Simulation summary

Compound & Space group & Theory & Calculated minimum direct energy gap [eV] \\
\hline
GeF4 & I-43m, cubic & PBEsol+D3 & 5.454 \\
RbInC2O6 & R-3, rhombohedral & r²SCAN & 4.674 \\